DFT results

Formula & System & Theory & Remark & Result \\
\hline
Ni(111) with 1.2 Cl per nm² on its terrace & etch step *NiCl + *Cl → NiCl2(g) (the Ni is an adatom, and takes Cl from the terrace), 0.83 nm² cell & r2SCAN+rVV10 & - & r(Ni-Cl) at the TS, bond formed 2.69 Å; Ni-Cl interatomic distance at the saddle point, shorter of two bonds the reaction breaks 2.51 Å; Ni-Cl distance at the transition state, a bond that the reaction breaks, longer of two 2.51 Å; lower bound on the imaginary frequency of the transition state 91 cm^-1 \\
O(2×2)/Ru(0001) surface with hcp-site O at 1/4 ML coverage & surface O atom (bonded to 2 Ru, and to Ti of the adsorbate; 0.4 Å above the adsorbate-free surface's top heavy atom) beside intact adsorbed TiF4, coverage 0.99 per nm² & RPBE ΔSCF on r2SCAN+rVV10 geometries & its lab check passed, but had no case like this; a bond of the surface opens & O 1s BE (vs. E$_{F}$, one-point calibration to experiment) 530.07 eV \\